{"compound": "rhombohedral ScBi₂FeO₆", "space_group": "#146", "system": "(0001) biaxial strain, ε = -1%", "method": "PBEsol", "remark": "not the ground state; doubtful", "hole effective mass (harmonic mean over directions) [m_e]": 2.847}
{"compound": "W3MoS6Te2", "space_group": "Pm", "method": "r2SCAN+D3(BJ)", "hole effective mass (harmonic mean over directions) [m_e]": 0.860}